Simulation summary

CoCp(CO)2 adsorbed on bare NiAl(110), 1.08 intact molecules per nm²
functional: vdW-DF2
shortest interfacial C-Ni bond, adsorbate C to substrate Ni: 1.95 angstrom

zinc-blende AlSb, nickel interstitial (Ni_{i})
functional: HSE06
remark: a lower state may be missing; this method missed its lab check on levels
E_ZPL (electron capture, initial charge +1): 1.26 eV
reorganisation energy λ for electron capture by a centre of charge +1: 0.20 eV
avg. phonon energy (e⁻ capture at q = +1): 33 meV
Huang–Rhys factor (lower bound) for electron capture in the +1 charge state: 6.0
classical barrier for nonradiative electron capture in the +1 charge state: 1.39 eV
free-to-bound emission peak (radiative electron capture, initial q = +1): 1.06 eV

Mo3Si (space group Pm-3n), randomly placed Si vacancies, 6.2 per 100 lattice sites, or 25% of the Si sites
functional: PBEsol
electronic density of states at the Fermi energy, N(EF): 0.43 states/(eV atom)

beta-Si3N4 (space group P6_3/m, hexagonal), complex formed by a missing nitrogen atom and silicon on the nitrogen site (VN–SiN), N sites with 3 Si ligands, mean bond length 1.73 Å, and 3 Si ligands, mean bond length 1.74 Å, net spin moment 1 μB when the charge is +1 and 0 μB when it is 0, metastable geometry at charge 0
functional: r2SCAN
remark: such barriers missed their lab check, and real ones can be far lower
classical electron trapping barrier from configuration-coordinate potential energy curves, defect charge +1 before capture: 2.33 eV
electron capture barrier from Marcus theory (initial charge state +1): 1.93 eV
Marcus hole-capture barrier, q = 0: 0.09 eV

adsorbed Si(CH3)3(N(C(CH3)(NCH3))(CH3)) on the Cu(111) surface
functional: rev-vdW-DF2
remark: this method missed its lab check
adsorption energy (negative values indicate binding): -0.97 eV
formation energy (gas-phase reference states: CH4, NH3, SiH4, H2): 3.97 eV

SiI4 adspecies on the Si termination of NbSi2(10-12)
functional: optB88-vdW//rev-vdW-DF2
remark: the same calculation in rev-vdW-DF2 missed its lab check; some starts fell apart, so it may be short-lived
adsorption energy (negative values indicate binding): -0.99 eV
formation energy relative to HI(g), SiH4(g) and H2(g): -3.72 eV

Ni5Al3 (space group Cmmm, orthorhombic), Al on Ni's site paired with one Ni vacancy, with b the longer of the a and b axes
functional: PBEsol
remark: the same calculation in r2SCAN missed its lab check on diffusion in compounds
effective energy of formation of the defect at 300 °C, stoichiometric crystal: 1.38 eV

bare W(110) against amorphous Si3N4 having 4.3 NH2 and 4.3 NH sites per nm², initial uptake of Mo(CO)6 after the inhibitor 3-hexyne (100 Pa; a full layer wherever it stays), 10 Pa precursor partial pressure
functional: transition-state theory on rev-vdW-DF2//r2SCAN+rVV10 (no better than guessing on published processes)
remark: this method missed its lab check on sticking probabilities; first steps on ideal surfaces, not a film's selectivity; one patch of a glass that a learned potential made; the slab has a lower form; this approach missed its lab check on selectivity; uptake on W(110) is rough
log10(R_W(110)/R_Si3N4) for uptake at 150 °C: -18.1
log10(R_W(110)/R_Si3N4) for uptake at 250 °C: -15.5

alpha-quartz SiO2, arsenic interstitial (As_{i})
functional: HSE06
remark: a lower state may be missing; a charge may not be stable; the host's gap may be too narrow; this method missed its lab check
ε(2+/+) − Ev: 3.02 eV
Ec − ε(2+/+): 4.81 eV
ε(+/0) − Ev: 3.11 eV
Ec − ε(+/0): 4.71 eV

Ge(001)-(2×1)-H surface, neutral Sn atom on Ge's site, slab model with a 1.28 nm² lateral cell
functional: rev-vdW-DF2//r2SCAN+rVV10
remark: r2SCAN+rVV10 missed its lab check
E(layer 6) − E(layer 9): -0.01 eV

Ir (space group Fm-3m, cubic), substitutional lanthanum (LaIr)
functional: LAK + defect scattering theory
specific residual resistivity (dilute limit): 4.70 μΩ cm per at.%

amorphous In-Ga-Zn oxide (In:Ga:Zn = 4:2:3), O atom (bonded to 3 In and 1 Zn; 3.93 Å from the defect) at interstitial H (charge -1; as a hydroxyl; nearest metals In at 2.6 Å, In at 2.7 Å, In at 3.0 Å, Zn at 3.0 Å and In at 3.2 Å)
functional: r2SCAN
remark: such values missed their lab check; a learned potential made the glass; metals trap two of the electrons, and in HSE06 such forms are almost never as stable as charge +1; the sign means little, as η is near 1
¹⁷O QCC (C_Q): 1.98 MHz
quadrupolar asymmetry parameter ηQ: 0.94

gas-phase reaction S(NMe2)2 → S(NMe2) + NMe2
functional: ωB97M(2)//PBE0-D3(BJ)
remark: not checked against measurements
bond dissociation enthalpy at 298 K: 212.0 kJ mol⁻¹

monolayer SnS in the SnS-type structure, geometry optimization started from a polar phase
functional: PBEsol with spin-orbit coupling
remark: not checked against measurements
valence band maximum relative to the vacuum above (at 0.80 of the way from Γ to X): -4.455 eV
conduction band minimum at 0.80 of the way along Γ–Y relative to the top vacuum level: -3.277 eV

amorphous InGaO_x (In/Ga = 3/1), O atom (neighbours Ga at 1.89 Å (which has 3 O), In at 2.17 Å (5 O), In at 2.24 Å (6 O), In at 2.26 Å (6 O); 2.8 Å from the defect) at an O vacancy (charge +1; the missing O was bonded to 2 In and 2 Ga; nearest metals Ga at 1.8 Å, Ga at 2.2 Å, In at 2.5 Å, In at 2.6 Å and In at 3.6 Å)
functional: HSE06 on r2SCAN geometries
remark: not checked against measurements; a learned potential made the glass; it may ionize in a larger cell; this form is never the stable one in HSE06
isotropic hyperfine interaction constant of the ¹⁷O nucleus: -59.6 MHz
¹⁷O hyperfine tensor eigenvalue closest to zero: -52.1 MHz
¹⁷O hyperfine principal value (intermediate in magnitude): -52.3 MHz
principal ¹⁷O hyperfine coupling constant of largest magnitude: -74.4 MHz

amorphous In-Ga-Zn oxide (In:Ga:Zn = 1:1:2), Zn atom (bonded to 4 O; 2.99 Å from the defect) at interstitial H (charge -1; as H on metal; nearest metals Zn at 1.7 Å, Zn at 1.7 Å, Ga at 2.5 Å, Zn at 3.0 Å and Ga at 3.2 Å)
functional: HSE06 on r2SCAN geometries
remark: such values missed their lab check; a learned potential made the glass; usually not the lowest form at this charge
C_Q(⁶⁷Zn): 24.3 MHz